Simulation summary

r2SCAN gives Y3Au7In2 (#139) a net moment of 0.00 μB per atom.